First-principles data

[r²SCAN ΔSCF on r²SCAN+rVV10 geometries] non-crystalline HfO2 carrying 6.7 fluorine atoms per nm² of surface, surface Hf atom (bonded to 6 O, and to O of the adsorbate; 3.8 Å below the adsorbate-free surface's top heavy atom) beside reacted MoO2Cl2 (split into ClMoO2 (on Hf and O) and Cl (on Hf)), at a coverage of 0.84/nm² (remark: its lab check passed, but had no case like this; one small patch, and a learned potential made the glass; the surface is metastable, as it has a lower form; other products may be lower; less sure for a transition metal in a compound): Hf 4f7/2 binding energy shift relative to the substrate peak = 0.24 eV, initial-state component of the Hf 4f7/2 binding energy shift with respect to the substrate line = 0.25 eV, final-state contribution to the Hf 4f7/2 core-level shift relative to the substrate peak = -0.01 eV